First-principles data

OFR2 gives rhombohedral niobium molybdenum lead germanide Nb3Mo3PbGe in No. 146 (uniaxially strained by +3% along [0001]) a computed band gap of 0.00 eV.